Relaxed structures from a DFT study of these cases:
- P on Si's site with added H near the interface of Si3N4 on Si(001)
- P on Si's site near the interface of Si3N4 on Si(001)

They can include metastable forms and reference structures, such as a clean host or a free molecule. Learned potentials proposed many of the starting structures, and made any amorphous part.

A periodic cell (H19N72PSi162, charge +1, net moment 1 μB), relaxed in r2SCAN:
254
Lattice="11.5491 0 0 0 11.5491 0 0.5542 0.4135 28.1478" pbc="T T T"
N 6.865 3.534 0.024
Si 6.568 8.954 0.049
N 11.403 5.035 0.104
N 6.558 10.641 0.124
H 0.108 5.999 0.285
N 4.041 3.934 0.47
N 4.16 0.224 0.578
Si 9.72 0.459 0.798
Si 9.922 4.563 0.984
Si 9.726 8.471 0.969
Si 2.485 3.457 1.151
Si 5.647 3.795 1.213
Si 2.551 11.514 1.238
Si 2.821 7.714 1.321
Si 5.648 11.412 1.416
Si 5.216 7.826 1.543
Si 9.974 2.366 2.215
Si 2.132 5.655 2.343
Si 9.774 6.392 2.379
Si 5.892 5.801 2.506
Si 9.641 10.202 2.484
Si 6 1.911 2.574
Si 2.17 9.624 2.57
Si 2.274 1.796 2.705
Si 5.722 9.668 2.928
Si 8.045 2.146 3.718
Si 0.191 6.041 3.698
Si 0.208 2.132 3.783
Si 7.88 6.037 3.769
Si 0.108 9.864 3.763
Si 3.974 5.755 3.885
Si 7.833 9.83 3.947
Si 4.155 1.913 4.051
Si 3.845 9.714 4.216
Si 0.194 4.089 5.101
Si 7.939 4.06 5.108
Si 0.177 7.907 5.139
Si 0.176 0.204 5.186
Si 7.903 0.251 5.217
Si 7.861 7.869 5.238
Si 4.056 3.907 5.295
Si 3.959 7.679 5.316
Si 4.014 0.101 5.486
Si 9.84 4.028 6.501
Si 9.818 7.831 6.547
Si 9.82 0.151 6.587
Si 2.073 4.004 6.555
Si 6.032 4.004 6.551
Si 2.03 7.82 6.61
Si 5.942 7.812 6.596
Si 2.022 0.176 6.68
Si 6.023 0.159 6.674
Si 9.826 2.12 7.9
Si 5.983 5.899 7.95
Si 9.827 5.911 7.919
Si 9.817 9.742 7.939
Si 2.05 2.124 7.977
Si 5.989 2.117 7.968
Si 2.066 5.901 7.952
Si 2.078 9.741 7.967
Si 5.984 9.73 7.965
Si 4.021 2.119 9.282
Si 7.925 2.109 9.297
Si 11.697 2.115 9.336
Si 4.024 5.918 9.273
Si 7.909 5.893 9.296
Si 11.72 5.891 9.323
Si 4.032 9.742 9.294
Si 7.899 9.708 9.328
Si 11.726 9.713 9.34
Si 4.033 11.699 10.583
Si 7.909 11.701 10.594
Si 11.725 11.69 10.615
Si 4.016 4.031 10.668
Si 7.896 4.008 10.705
Si 11.725 4.02 10.731
Si 4.035 7.808 10.678
Si 7.901 7.771 10.7
Si 11.737 7.777 10.723
Si 5.967 0.18 11.911
Si 2.116 11.711 11.938
Si 5.93 4.021 12.033
Si 9.815 11.637 11.965
Si 2.125 4.04 12.076
Si 9.81 4.016 12.085
Si 9.811 7.737 12.086
Si 2.13 7.779 12.088
Si 5.958 7.757 12.052
Si 6.055 9.793 13.211
Si 9.823 2.012 13.287
Si 2.16 2.061 13.33
Si 5.885 2.069 13.326
Si 9.804 9.713 13.334
Si 2.093 9.802 13.292
Si 5.916 5.858 13.527
Si 2.153 5.887 13.577
Si 9.801 5.872 13.566
Si 7.861 1.986 14.539
Si 4.115 9.868 14.456
Si 11.77 2.011 14.607
Si 7.891 9.693 14.68
Si 11.731 9.702 14.686
Si 4.004 2.142 14.805
Si 7.826 5.808 14.915
Si 11.757 5.872 14.94
Si 4.062 5.857 15.06
Si 4.177 8.121 15.927
Si 7.88 11.682 15.927
Si 4.112 11.663 15.981
Si 11.616 11.671 15.977
Si 7.862 3.71 16.083
Si 11.718 3.785 16.111
Si 7.799 7.826 16.153
Si 11.827 7.894 16.212
Si 3.998 3.808 16.564
P 2.09 11.307 16.946
H 9.66 9.774 17.09
Si 9.705 0.689 17.32
Si 9.795 3.167 17.303
Si 9.761 8.292 17.319
Si 2.375 8.476 17.307
Si 6.058 11.646 17.416
Si 5.927 8.469 17.463
Si 6.159 3.199 17.648
Si 1.825 3.518 17.765
N 2.123 10.093 18.113
N 6.074 10.075 18.192
N 6.263 1.515 18.46
N 2.776 7.346 18.537
H 2.614 1.428 18.562
N 1.782 1.991 18.698
N 5.661 7.311 18.725
H 6.379 6.593 18.786
N 9.783 4.026 18.882
N 6.619 4.319 18.947
H 11.585 7.275 18.946
N 1.264 4.705 18.955
H 6.766 10.032 18.95
Si 4.187 6.79 19.414
N 11.173 9.931 19.428
Si 9.983 11.199 19.439
N 3.978 5.067 19.46
Si 1.374 7.341 19.56
Si 9.851 8.752 19.623
Si 8.201 4.082 19.678
Si 1.294 10.181 19.724
Si 11.297 4.332 19.782
Si 0.84 1.478 20.108
N 8.802 10.131 20.15
N 10.738 0.941 20.217
Si 6.414 1.678 20.232
Si 5.337 4.277 20.2
Si 2.421 4.927 20.319
H 10.101 1.702 20.43
N 1.742 8.787 20.486
N 7.813 2.632 20.619
N 5.084 2.679 20.694
N 0.497 3.034 20.694
N 1.674 11.579 20.72
N 1.744 6.391 20.88
H 4.032 10.261 20.875
N 9.292 7.795 20.977
N 8.367 5.074 21.085
H 6.129 8.627 21.094
N 4.183 7.171 21.18
N 10.922 5.139 21.292
N 6 0.564 21.522
Si 2.624 7.779 21.531
H 6.514 5.754 21.603
Si 8.366 9.246 21.608
N 5.765 5.075 21.672
Si 9.562 6.191 21.688
N 6.641 9.24 21.727
N 3.075 4.389 21.838
N 4.003 10.398 21.887
Si 8.284 3.613 22.002
Si 11.232 3.563 22.081
Si 4.881 1.796 22.171
Si 4.284 5.705 22.228
Si 2.67 11.48 22.221
Si 5.715 10.577 22.307
N 3.161 1.587 22.373
N 9.777 2.811 22.38
H 11.596 8.825 22.536
H 11.021 11.605 22.804
Si 2.497 3.12 22.86
N 11.311 7.996 23.046
N 2.419 8.112 23.112
N 0.81 3.066 23.231
N 8.976 9.564 23.235
N 9.272 6.45 23.419
N 7.984 3.831 23.713
N 5.438 2.04 23.822
Si 9.823 8.105 23.838
N 2.094 10.853 23.79
N 10.895 11.548 23.813
N 8.224 0.962 23.857
Si 9.1 2.436 23.907
N 4.216 5.961 23.927
Si 1.113 7.447 23.923
N 6.063 10.83 24.012
N 1.357 5.805 24.099
H 4.438 7.932 24.248
Si 9.233 11.101 24.185
Si 2.676 9.267 24.326
N 3.082 3.54 24.391
Si 6.592 0.892 24.452
Si 8.385 5.35 24.486
H 0.596 5.306 24.556
N 4.31 8.836 24.693
Si 2.822 5.216 24.76
Si 0.803 11.555 24.773
Si 11.979 2.756 24.855
N 7.035 6.318 24.892
Si 5.492 5.653 25.031
N 10.271 2.53 25.076
Si 4.468 2.806 25.081
N 1.413 8.447 25.322
Si 5.567 9.776 25.298
N 1.297 1.497 25.535
N 10.103 8.409 25.557
N 5.241 4.149 25.799
N 11.945 4.096 25.914
N 8.813 10.848 25.858
N 9.116 4.91 26.011
N 11.896 10.723 26.143
N 6.58 1.019 26.194
N 3.928 1.738 26.321
Si 10.301 3.743 26.254
N 6.988 8.849 26.286
Si 11.672 9.045 26.262
Si 8.825 9.236 26.359
N 2.813 5.348 26.499
Si 6.767 7.087 26.455
N 4.749 10.588 26.523
N 5.19 6.529 26.582
Si 2.309 1.723 26.946
Si 8.005 0.397 27.037
Si 5.04 0.64 27.007
H 4.045 10.043 27.004
Si 4.442 5.071 27.082
Si 1.417 4.582 27.172
H 10.238 3.263 27.632
Si 8.584 5.094 27.685
N 7.789 6.592 27.698
Si 12.003 11.081 27.824
N 9.039 1.333 27.907
N 2.058 3.185 27.944
H 2.992 8.309 28.038
N 11.612 9.252 28.026
N 2.042 11.885 27.995
H 7.764 2.981 28.116
H 8.387 7.32 28.079
N 8.85 9.008 28.067

A periodic cell (H19N72PSi162, charge +2), relaxed in r2SCAN:
254
Lattice="11.5491 0 0 0 11.5491 0 0.5542 0.4135 28.1478" pbc="T T T"
N 6.859 3.527 0.029
N 11.402 5.02 0.082
Si 6.572 8.948 0.06
N 6.566 10.637 0.131
H 0.102 5.988 0.252
N 4.038 3.933 0.472
N 4.164 0.218 0.58
Si 9.721 0.454 0.805
Si 9.931 4.548 0.98
Si 9.722 8.46 0.987
Si 2.479 3.46 1.148
Si 5.643 3.798 1.218
Si 2.555 11.518 1.245
Si 2.812 7.728 1.325
Si 5.652 11.414 1.421
Si 5.208 7.833 1.549
Si 9.972 2.369 2.219
Si 2.123 5.667 2.341
Si 9.769 6.384 2.376
Si 5.884 5.809 2.509
Si 9.629 10.206 2.488
Si 5.995 1.92 2.58
Si 2.162 9.637 2.579
Si 2.267 1.807 2.707
Si 5.715 9.677 2.934
Si 8.038 2.171 3.721
Si 0.183 6.062 3.699
Si 0.202 2.156 3.789
Si 7.871 6.056 3.769
Si 0.097 9.89 3.767
Si 3.963 5.779 3.885
Si 7.822 9.854 3.955
Si 4.146 1.94 4.053
Si 3.837 9.739 4.221
Si 0.178 4.119 5.108
Si 7.925 4.087 5.112
Si 0.16 7.933 5.14
Si 0.162 0.233 5.188
Si 7.89 0.282 5.218
Si 7.849 7.893 5.238
Si 4.041 3.936 5.298
Si 3.946 7.705 5.318
Si 3.999 0.131 5.487
Si 9.821 4.073 6.511
Si 9.805 0.196 6.589
Si 2.057 4.045 6.557
Si 6.015 4.043 6.552
Si 5.928 7.849 6.596
Si 2.015 7.858 6.609
Si 9.801 7.872 6.552
Si 2.007 0.217 6.679
Si 6.008 0.202 6.671
Si 9.803 2.165 7.905
Si 9.798 5.961 7.933
Si 9.797 9.791 7.937
Si 2.03 2.167 7.976
Si 5.969 2.16 7.968
Si 2.046 5.945 7.954
Si 5.962 5.941 7.952
Si 2.059 9.784 7.962
Si 5.965 9.777 7.958
Si 4 2.17 9.28
Si 7.9 2.164 9.303
Si 11.676 2.168 9.335
Si 11.699 5.949 9.326
Si 4.003 5.973 9.275
Si 7.873 5.959 9.315
Si 4.013 9.799 9.286
Si 7.875 9.777 9.323
Si 11.707 9.77 9.333
Si 4.009 0.205 10.581
Si 7.879 0.213 10.606
Si 11.703 0.198 10.613
Si 3.994 4.084 10.664
Si 7.867 4.065 10.712
Si 11.699 4.077 10.728
Si 11.71 7.844 10.72
Si 4.011 7.873 10.672
Si 7.854 7.859 10.706
Si 2.093 0.225 11.937
Si 5.93 0.251 11.922
Si 5.899 4.088 12.039
Si 9.795 11.698 11.965
Si 2.101 4.105 12.067
Si 9.787 4.077 12.085
Si 9.771 7.825 12.066
Si 2.108 7.866 12.079
Si 5.91 7.883 12.074
Si 2.143 2.13 13.325
Si 5.856 2.136 13.339
Si 9.803 2.072 13.291
Si 9.762 9.781 13.339
Si 2.061 9.878 13.305
Si 5.958 9.913 13.289
Si 2.133 5.968 13.546
Si 5.91 5.956 13.493
Si 9.749 5.959 13.531
Si 7.84 2.024 14.538
Si 11.762 2.038 14.607
Si 4.007 10.061 14.577
Si 7.846 9.76 14.686
Si 11.692 9.758 14.674
Si 3.966 2.226 14.823
Si 7.798 5.88 14.908
Si 11.716 6.007 14.87
Si 4.058 6.03 14.998
Si 7.824 11.733 15.945
Si 11.631 3.902 16.008
Si 4.135 8.253 15.962
Si 11.57 11.688 15.986
Si 7.864 3.763 16.056
Si 3.951 0.299 16.177
Si 7.758 7.889 16.151
Si 11.802 7.974 16.225
Si 4.123 3.995 16.463
H 9.617 9.799 17.155
Si 9.667 0.683 17.345
Si 9.78 3.175 17.285
Si 9.725 8.306 17.319
Si 1.917 4.154 17.396
Si 2.337 8.573 17.356
P 1.867 11.6 17.387
Si 5.998 11.711 17.429
Si 5.902 8.542 17.481
Si 6.209 3.243 17.661
H 0.754 1.853 17.969
N 6.047 10.143 18.212
N 2.059 10.174 18.232
N 1.311 1.206 18.531
N 6.275 1.574 18.46
N 2.748 7.368 18.535
N 5.638 7.367 18.729
H 6.39 6.691 18.834
N 9.795 4.016 18.858
N 1.336 4.575 18.942
H 11.584 7.171 18.924
H 6.766 10.103 18.948
N 6.656 4.346 18.961
N 4.014 5.076 19.442
Si 4.18 6.812 19.418
N 11.111 9.891 19.475
Si 9.886 11.142 19.499
Si 1.354 7.306 19.572
Si 9.802 8.693 19.626
Si 8.228 4.071 19.692
Si 11.309 4.228 19.74
Si 1.216 10.12 19.838
N 8.706 10.033 20.122
Si 0.665 1.232 20.211
Si 6.425 1.68 20.238
Si 5.374 4.284 20.208
Si 2.492 4.885 20.315
N 10.57 0.777 20.471
N 1.677 8.71 20.536
N 7.834 2.618 20.619
N 0.501 2.884 20.59
N 5.111 2.688 20.713
H 9.968 1.533 20.794
N 1.755 6.319 20.854
H 4.027 10.271 20.886
N 1.588 11.47 20.885
N 9.302 7.736 20.989
N 8.413 5.042 21.099
H 6.117 8.628 21.076
N 10.974 5.044 21.246
N 4.168 7.154 21.185
N 6.007 0.538 21.504
H 6.538 5.781 21.607
Si 2.603 7.72 21.559
Si 8.346 9.179 21.629
N 5.798 5.094 21.668
Si 9.618 6.139 21.699
N 3.116 4.346 21.828
N 6.623 9.183 21.764
N 4.01 10.371 21.902
Si 11.273 3.476 22.029
Si 8.311 3.584 22.009
Si 4.903 1.77 22.174
Si 4.31 5.692 22.236
Si 5.721 10.549 22.317
Si 2.684 11.434 22.296
N 3.188 1.545 22.373
N 9.804 2.775 22.374
H 11.608 8.807 22.575
H 11.045 11.511 22.813
Si 2.533 3.075 22.857
N 11.322 7.959 23.054
N 2.426 8.076 23.136
N 0.842 3.004 23.188
N 8.982 9.516 23.238
N 9.32 6.394 23.427
N 8.009 3.79 23.712
N 5.46 2.019 23.821
N 10.913 11.49 23.823
N 8.241 0.927 23.85
Si 9.124 2.395 23.906
N 4.236 5.932 23.926
Si 1.117 7.413 23.949
Si 9.837 8.065 23.854
N 2.126 10.814 23.852
N 6.072 10.808 24.015
N 1.375 5.768 24.076
Si 9.245 11.063 24.191
H 4.465 7.905 24.256
N 3.096 3.512 24.386
Si 2.69 9.221 24.365
Si 6.609 0.868 24.456
H 0.618 5.258 24.529
Si 8.408 5.308 24.494
N 4.328 8.803 24.709
Si 12.004 2.728 24.831
Si 2.838 5.19 24.755
Si 0.813 11.521 24.8
N 7.062 6.288 24.888
Si 5.515 5.627 25.033
N 10.3 2.497 25.064
Si 4.485 2.78 25.084
N 1.416 8.407 25.349
Si 5.582 9.753 25.308
N 1.31 1.473 25.531
N 10.11 8.384 25.57
N 5.251 4.127 25.799
N 11.966 4.076 25.883
N 8.82 10.826 25.861
N 9.129 4.861 26.018
N 6.592 1.002 26.194
N 11.902 10.696 26.168
N 3.937 1.716 26.319
Si 10.329 3.706 26.252
N 6.997 8.83 26.287
Si 11.677 9.018 26.29
Si 8.83 9.216 26.369
N 2.823 5.334 26.487
Si 6.786 7.067 26.453
N 4.761 10.569 26.529
N 5.21 6.508 26.573
Si 2.318 1.707 26.947
Si 5.05 0.622 27.01
H 4.069 10.02 27.023
Si 8.016 11.933 27.041
Si 4.45 5.056 27.079
Si 1.424 4.567 27.156
H 10.306 3.239 27.634
Si 8.594 5.069 27.688
N 7.813 6.575 27.691
Si 12.01 11.065 27.846
N 9.054 1.328 27.896
N 2.064 3.175 27.935
H 2.99 8.33 28.041
N 2.047 11.877 28.001
H 7.748 2.971 28.122
H 8.401 7.303 28.084
N 8.851 8.997 28.076
N 11.615 9.233 28.051

A periodic cell (H19N72PSi162, charge +2), relaxed in r2SCAN:
254
Lattice="11.5491 0 0 0 11.5491 0 0.5542 0.4135 28.1478" pbc="T T T"
N 6.859 3.534 0.027
N 11.399 5.04 0.096
Si 6.57 8.957 0.061
N 6.562 10.645 0.133
H 0.098 6.005 0.277
N 4.038 3.947 0.47
N 4.159 0.231 0.581
Si 9.718 0.461 0.811
Si 9.924 4.559 0.983
Si 9.725 8.469 0.978
Si 2.48 3.47 1.151
Si 5.642 3.801 1.216
Si 2.551 11.524 1.244
Si 2.813 7.722 1.321
Si 5.646 11.418 1.422
Si 5.209 7.83 1.545
Si 9.97 2.372 2.222
Si 2.122 5.664 2.344
Si 9.766 6.389 2.38
Si 5.884 5.806 2.51
Si 9.63 10.204 2.488
Si 5.993 1.919 2.579
Si 2.161 9.632 2.57
Si 2.267 1.809 2.707
Si 5.712 9.672 2.931
Si 8.037 2.157 3.723
Si 0.181 6.048 3.7
Si 0.2 2.143 3.79
Si 7.87 6.044 3.772
Si 0.098 9.873 3.763
Si 3.963 5.764 3.886
Si 7.821 9.837 3.95
Si 4.146 1.925 4.056
Si 3.833 9.721 4.217
Si 0.177 4.102 5.11
Si 7.925 4.071 5.114
Si 0.162 7.917 5.138
Si 0.163 0.211 5.185
Si 7.889 0.259 5.215
Si 7.847 7.877 5.24
Si 4.043 3.919 5.301
Si 3.944 7.687 5.317
Si 3.999 0.109 5.485
Si 9.821 4.046 6.513
Si 9.803 7.845 6.547
Si 9.806 0.16 6.585
Si 2.058 4.018 6.559
Si 6.018 4.018 6.557
Si 2.014 7.831 6.609
Si 5.925 7.822 6.596
Si 2.007 0.186 6.678
Si 6.007 0.167 6.669
Si 9.807 2.127 7.897
Si 9.801 5.936 7.931
Si 9.799 9.754 7.94
Si 2.031 2.134 7.973
Si 5.97 2.123 7.963
Si 2.045 5.916 7.955
Si 5.965 5.916 7.958
Si 5.965 9.741 7.963
Si 2.06 9.752 7.965
Si 4.002 2.126 9.274
Si 7.905 2.111 9.291
Si 11.676 2.124 9.33
Si 4.002 5.934 9.276
Si 7.881 5.93 9.317
Si 11.698 5.91 9.327
Si 7.876 9.722 9.327
Si 11.708 9.727 9.338
Si 4.012 9.755 9.291
Si 4.009 0.162 10.581
Si 7.884 0.157 10.599
Si 11.704 11.703 10.613
Si 3.994 4.037 10.655
Si 7.88 4.017 10.682
Si 11.697 4.03 10.719
Si 4.009 7.828 10.681
Si 7.863 7.815 10.737
Si 11.711 7.798 10.729
Si 2.093 0.181 11.938
Si 5.937 0.197 11.913
Si 5.92 4.027 12.001
Si 9.794 11.646 11.963
Si 2.098 4.036 12.054
Si 9.781 4.013 12.072
Si 2.108 7.8 12.092
Si 5.902 7.817 12.094
Si 9.789 7.774 12.102
Si 9.791 2.014 13.284
Si 2.125 2.074 13.335
Si 5.872 2.091 13.308
Si 2.057 9.824 13.301
Si 5.958 9.862 13.29
Si 9.793 9.747 13.367
Si 2.136 5.884 13.542
Si 5.919 5.857 13.489
Si 9.756 5.876 13.535
Si 7.831 1.992 14.539
Si 11.729 1.989 14.608
Si 3.994 10 14.576
Si 7.853 9.721 14.681
Si 11.73 9.751 14.727
Si 3.996 2.191 14.774
Si 7.802 5.816 14.913
Si 11.723 5.827 14.871
Si 4.064 5.803 14.997
Si 4.291 8.082 15.804
Si 7.809 11.69 15.935
Si 3.967 0.292 16.123
Si 7.848 3.721 16.078
Si 11.686 3.776 16.085
Si 7.792 7.848 16.141
Si 11.735 7.843 16.134
Si 11.591 11.695 16.063
Si 4.003 3.798 16.565
Si 2.397 7.962 16.991
H 9.693 9.757 17.093
Si 9.633 0.689 17.323
Si 9.774 3.162 17.293
Si 9.74 8.274 17.339
P 1.916 0.392 17.402
Si 5.985 11.685 17.428
Si 5.926 8.48 17.456
Si 6.169 3.205 17.658
Si 1.799 3.422 17.706
N 5.94 10.093 18.195
N 2.129 10.552 18.346
N 1.595 1.713 18.45
N 6.269 1.53 18.475
N 2.796 7.348 18.497
H 3.127 10.44 18.535
H 6.389 6.593 18.745
N 5.681 7.324 18.718
N 9.797 4.017 18.869
N 6.639 4.33 18.949
N 1.321 4.593 18.938
H 11.636 7.309 18.866
H 6.572 10.048 19.004
N 4.011 5.082 19.443
Si 4.225 6.793 19.424
N 11.152 9.923 19.437
Si 9.916 11.177 19.427
Si 1.395 7.41 19.528
Si 9.829 8.733 19.642
Si 8.22 4.079 19.68
Si 11.318 4.288 19.757
Si 1.219 10.239 19.867
Si 0.761 1.41 20.097
N 8.766 10.09 20.144
N 10.657 0.91 20.221
Si 6.426 1.684 20.244
Si 5.364 4.287 20.206
Si 2.452 4.939 20.285
H 10.029 1.682 20.428
N 1.816 8.821 20.445
N 7.834 2.627 20.614
N 0.519 2.975 20.648
N 5.106 2.696 20.71
N 1.755 6.414 20.812
H 4.017 10.308 20.902
N 1.56 11.6 20.887
N 9.295 7.77 20.986
N 8.396 5.061 21.088
H 6.095 8.6 21.146
N 4.188 7.188 21.17
N 10.961 5.101 21.265
N 6.008 0.564 21.523
Si 2.63 7.785 21.53
H 6.539 5.769 21.617
Si 8.349 9.221 21.626
N 5.779 5.102 21.668
Si 9.597 6.166 21.694
N 6.623 9.234 21.744
N 3.079 4.413 21.818
N 3.993 10.428 21.914
Si 8.312 3.599 22.002
Si 11.261 3.522 22.054
Si 4.905 1.804 22.186
Si 4.295 5.715 22.231
Si 5.712 10.584 22.327
Si 2.668 11.513 22.295
N 3.189 1.607 22.381
N 9.801 2.791 22.372
H 11.592 8.885 22.621
H 11.037 11.592 22.816
Si 2.518 3.136 22.852
N 11.315 8.004 23.043
N 2.414 8.131 23.103
N 0.834 3.058 23.213
N 8.976 9.548 23.238
N 9.306 6.428 23.422
N 8.007 3.819 23.705
N 5.458 2.047 23.83
Si 9.829 8.093 23.85
N 2.112 10.864 23.84
N 10.903 11.528 23.823
N 8.236 0.957 23.859
Si 9.121 2.424 23.906
N 4.228 5.973 23.922
Si 1.117 7.454 23.926
N 6.069 10.836 24.024
N 1.371 5.811 24.079
Si 9.238 11.093 24.194
H 4.447 7.929 24.256
Si 2.685 9.269 24.343
N 3.098 3.555 24.381
Si 6.606 0.895 24.466
H 0.612 5.308 24.535
Si 8.4 5.335 24.491
N 4.318 8.838 24.692
Si 11.999 2.765 24.844
Si 2.833 5.229 24.759
Si 0.802 11.559 24.801
N 7.054 6.315 24.886
Si 5.506 5.657 25.03
N 10.295 2.53 25.067
Si 4.477 2.812 25.085
N 1.415 8.45 25.324
Si 5.574 9.776 25.309
N 1.303 1.506 25.539
N 10.107 8.408 25.564
N 5.246 4.157 25.798
N 11.958 4.112 25.894
N 8.815 10.847 25.863
N 9.12 4.891 26.016
N 6.587 1.023 26.203
N 11.892 10.724 26.163
N 3.932 1.744 26.32
Si 10.32 3.738 26.254
N 6.992 8.85 26.287
Si 11.675 9.045 26.277
Si 8.827 9.235 26.367
N 2.818 5.362 26.494
Si 6.78 7.088 26.453
N 4.751 10.591 26.528
N 5.202 6.537 26.573
Si 8.011 0.399 27.047
Si 5.042 0.645 27.011
Si 2.313 1.731 26.952
H 4.057 10.045 27.021
Si 4.447 5.082 27.082
Si 1.421 4.593 27.166
H 10.286 3.256 27.632
Si 8.586 5.086 27.689
N 7.801 6.59 27.694
Si 12.006 11.083 27.844
N 9.049 1.338 27.905
N 2.06 3.197 27.939
H 2.988 8.315 28.037
N 11.616 9.248 28.04
N 2.043 11.894 27.999
H 7.755 2.981 28.122
H 8.395 7.316 28.084
N 8.851 9.008 28.073
